{"compound": "Pd at the [12̄10](202̄1) STGB in hcp Ru (tilt axis [12̄10], boundary plane (202̄1))", "system": "solute on the most highly compressed Ru site, 0.72 nm² of boundary per solute atom", "method": "r²SCAN", "remark": "this method missed its lab check", "segregation energy from a substitutional site in bulk Ru (negative if bound) [eV]": -0.15}
{"compound": "gold at the coincidence-lattice interface of ruthenium (0001) with the titanium-terminated (111) face of TiN", "system": "Γ = 1/1.01 atoms/nm², 16:13 interface supercell, twisted by 13.9°, TiN lattice strained 0.3% and 0.3%", "method": "r²SCAN", "remark": "not checked against measurements; an idealized interface, with no sites tried inside the TiN", "segregation energy from a substitutional site in bulk Ru (negative if bound) (most stable site) [eV]": -0.94}
{"compound": "S-segregated Ru(0001)/TaN(0001) coincidence interface, with TaN in the WC prototype and Ta-terminated", "system": "solute occupying the most open Ru site, one per 1.01 nm², surface cells matched 16:13, rotated by 13.9°, TaN strained 2.2% and 2.2%", "method": "r²SCAN", "remark": "not checked against measurements; an idealized interface, with no sites tried inside the TaN", "segregation energy from a substitutional site in bulk Ru (negative if bound) [eV]": -1.00}
{"compound": "F segregated to the coincidence interface between Ru(0001) and Si-terminated 3C-SiC(111)", "system": "substitutional at the Ru site under greatest compression, 0.76 nm² per solute, 4:3 supercell matching, rotation 30°, in-plane strain in SiC of 1.4% and 1.4%", "method": "r²SCAN", "remark": "not checked against measurements; an idealized interface, with no sites tried inside the SiC", "segregation energy from a substitutional site in bulk Ru (negative if bound) [eV]": -0.48}
{"compound": "Ge impurity at the coincidence-matched Ru(0001)/Ta(110) (bcc) heterointerface", "system": "area per solute 0.76 nm², surface cell ratio 6:5, relative rotation 19.5°, residual Ta strain 0.2% / -1.8%", "method": "r²SCAN", "remark": "not checked against measurements; an idealized interface, with no sites tried inside the Ta", "segregation energy from a substitutional site in bulk Ru (negative if bound) (most stable site) [eV]": -0.55}
{"compound": "Ni at the coincidence-site interface formed by Ru(0001) and low (α) quartz SiO₂(0001) with O termination", "system": "solute at the most stable interstitial site, one per 0.82 nm², 13:4 coincidence cell, 13.9° rotation, SiO₂ strained by -0.9% and -0.9%", "method": "r²SCAN", "remark": "not checked against measurements; an idealized interface, with no sites tried inside the SiO2", "segregation energy from a substitutional site in bulk Ru (negative if bound) [eV]": -0.81}
{"compound": "Al at the coincidence interface of Ru(0001) with N-terminated wurtzite AlN(000-1)", "system": "substituting on the most compressed Ru site, one solute atom per 0.76 nm², matched at 4:3 surface cells, rotated by 30°, AlN strained by 0.5% and 0.5%", "method": "r²SCAN", "remark": "not checked against measurements; an idealized interface, with no sites tried inside the AlN", "segregation energy from a substitutional site in bulk Ru (negative if bound) [eV]": 0.28}